Calculated properties

Within PBEsol, MgHg3SeTe3 (#160) is found to have an elastic stiffness constant C44 of 10.76 GPa, a Poisson's ratio (Voigt–Reuss–Hill average) of 0.363, a polycrystalline longitudinal sound velocity of 2.917 km/s, a transverse sound velocity vt of the polycrystalline aggregate of 1.354 km/s and an elastic-constant Debye temperature TD of 141.9 K.
Within DD-r2SCANH, Ru substituting for W in 2H-tungsten diselenide (#194) (substituted fraction x = 1/8) is found to have a total magnetization of the cell of 2 Bohr magnetons and a maximum site-projected spin moment of 0.804 Bohr magnetons.